First-principles data

Within r2SCAN+D3(BJ), a neutral vacant Cu site (site 3 of 6) in trigonal Ag$_{2}$Cu$_{3}$In (P3m1) (supercell size: 48 atoms, reference: pure elements) is found to have a ΔE$_{f}$ of 0.68 eV.